{"formula": "C31H27NO", "sg": "P1", "case": "under biaxial strain of -1.2% in the (100) plane", "xc": "rVV10", "maximum distance from N to its first-shell neighbors [Å]": 1.478, "lattice strain Δd/d0 of the (100) planes [%]": 1.595}
{"formula": "Mo3PtS7Te", "sg": "Pm", "case": "+2.4% uniaxial deformation along [100]", "xc": "GFN1-xTB (tight binding)", "remark": "doubtful: it relaxed to a cell whose proportions differ from the given one's by over 8%", "energy difference ΔE with respect to the unstrained lattice [meV/atom]": 3.325, "axial stress under uniaxial loading (tensile positive) [GPa]": 2.276}
{"formula": "CaK2Se2", "sg": "P-3m1", "case": "under biaxial strain of +1.6% in the (10-10) plane", "xc": "MS0", "energy difference ΔE with respect to the unstrained lattice [meV/atom]": 1.588, "mean in-plane stress σ∥ (positive = tensile) [GPa]": 0.520}
{"formula": "K2InH5", "sg": "P4/mmm", "xc": "vdW-DF3-opt1", "formation enthalpy [eV/atom]": -0.11}
{"formula": "Pu2Pd2In", "sg": "P4/mbm", "xc": "r2SCAN-L", "remark": "not the ground state", "density of electronic states g(E) within roughly 0.2 eV on either side of the Fermi level [states/eV per atom]": 1.556, "spin polarization near the Fermi level [%]": 61.01, "largest atomic spin magnetic moment [μB]": 5.114}
{"formula": "Ca2MnI6", "sg": "P-31m", "case": "at 0.5 gigapascals", "xc": "CAM-B3LYP", "largest atomic spin magnetic moment [μB]": 4.535}
{"formula": "KInP2S7", "sg": "C2", "case": "at 2 gigapascals", "xc": "r2SCANh", "calculated minimum direct band gap [eV]": 3.181}
{"formula": "V2Bi5O12", "sg": "C2/m", "case": "FM spin arrangement", "xc": "WC", "net magnetic moment μ [μB/atom]": 0.05}